First-principles data

- Al3Cu2 (P-3m1), free-standing 2.91 nm thick (10-10) film, 25-layer slab, Al-terminated on both sides: RPBE on rescaled r²SCAN geometries (remark: not checked against measurements) excess energy over the bulk crystal (0 K, surplus atoms referred to Al metal) 0.072 eV/atom, excess energy per nominal surface area (0 K, surplus atoms referred to Al metal) 1.11 J/m²
- Ti (P6_3/mmc), free-standing 0.78 nm diameter [10-10] nanowire, 14 atoms per period: PBEsol on rescaled r²SCAN geometries (remark: not checked against measurements; partly reconstructed from the ideal cut) excess energy over the bulk crystal (0 K) 1.111 eV/atom, excess energy per nominal surface area (0 K) 2.05 J/m²
- WSi2 (I4/mmm), free-standing 3.12 nm thick (001) film, atomic layers: 24, termination: Si on W (both surfaces), as-cut outer layer spacing: 1.29 Å: RPBE on rescaled r²SCAN geometries (remark: not checked against measurements) excess energy over the bulk crystal (0 K) 0.129 eV/atom, excess energy per nominal surface area (0 K) 2.36 J/m²
- Al3Pt2 (P-3m1), free-standing 0.42 nm thick (01-12) film, thickness of 6 atomic planes: PBEsol on rescaled r²SCAN geometries (remark: not checked against measurements) excess energy over the bulk crystal (0 K) 0.765 eV/atom, excess energy per nominal surface area (0 K) 1.63 J/m²
- PdSi (Pnma), free-standing 1.38 nm thick (010) film, thickness of 8 atomic planes: PBEsol on rescaled r²SCAN geometries (remark: not checked against measurements) excess energy over the bulk crystal (0 K) 0.210 eV/atom, excess energy per nominal surface area (0 K) 1.59 J/m²
- Al2Au (Fm-3m), free-standing 1.16 nm diameter [110] nanowire, modeled as a periodic Al16Au9 cell of 25 atoms: r²SCAN (remark: not checked against measurements) excess energy over the bulk crystal (0 K, surplus atoms referred to Au metal) 0.486 eV/atom, excess energy per nominal surface area (0 K, surplus atoms referred to Au metal) 1.25 J/m²
- AlOs (Pm-3m), free-standing 0.8 nm diameter [110] nanowire, modeled as a periodic Al8Os8 cell of 16 atoms: RPBE on rescaled r²SCAN geometries (remark: not checked against measurements; partly reconstructed from the ideal cut) excess energy over the bulk crystal (0 K) 1.029 eV/atom, excess energy per nominal surface area (0 K) 2.41 J/m²
- IrAl3 (P6_3/mmc), free-standing 0.82 nm diameter [0001] nanowire, modeled as a periodic Al20Ir7 cell of 27 atoms: RPBE on rescaled r²SCAN geometries (remark: not checked against measurements; partly reconstructed from the ideal cut) excess energy over the bulk crystal (0 K, surplus atoms referred to Ir metal) 0.623 eV/atom, excess energy per nominal surface area (0 K, surplus atoms referred to Ir metal) 1.32 J/m²
- Al2Pt (Fm-3m), free-standing 1.05 nm diameter [110] nanowire, modeled as a periodic Al14Pt7 cell of 21 atoms: PBEsol on rescaled r²SCAN geometries (remark: not checked against measurements; partly reconstructed from the ideal cut) excess energy over the bulk crystal (0 K) 0.614 eV/atom, excess energy per nominal surface area (0 K) 1.51 J/m²
- Ta2Si (I4/mcm), free-standing 1.6 nm thick (110) film, atomic layers: 15, termination: Ta on Si (both surfaces), as-cut outer layer spacing: 0.75 Å: RPBE on rescaled r²SCAN geometries (remark: not checked against measurements) excess energy over the bulk crystal (0 K, surplus atoms referred to diamond Si) 0.227 eV/atom, excess energy per nominal surface area (0 K, surplus atoms referred to diamond Si) 1.78 J/m²
- HfN (Fm-3m), free-standing 0.61 nm diameter [111] nanowire, modeled as a periodic Hf10N10 cell of 20 atoms: r²SCAN (remark: not checked against measurements; partly reconstructed from the ideal cut; magnetic here, unlike the bulk, perhaps spuriously) excess energy over the bulk crystal (0 K) 1.280 eV/atom, excess energy per nominal surface area (0 K) 2.74 J/m²
- AlNb3 (Pm-3n), free-standing 1.02 nm diameter [100] nanowire, modeled as a periodic Al6Nb18 cell of 24 atoms: RPBE on rescaled r²SCAN geometries (remark: not checked against measurements) excess energy over the bulk crystal (0 K) 0.929 eV/atom, excess energy per nominal surface area (0 K) 2.12 J/m²